When a surface O atom (bonded to Si, and to Co of the adsorbate; 0.3 Å below the adsorbate-free surface's top heavy atom) beside the adsorbed product of the step O-Co(C5H5)* + H2S → O-Co(SH)* + CpH (earlier: CoCp2 binds at O-H and loses Cp as CpH) on α-cristobalite SiO2(101) surface with 4.9 single silanol groups per nm² (θ = 0.61 nm⁻²) is calculated with r2SCAN+rVV10 (remark: the product may have lower forms), the internuclear distance of the oxygen-silicon bond is 1.59 Å and the surface–adsorbate O–Co bond length is 1.83 Å.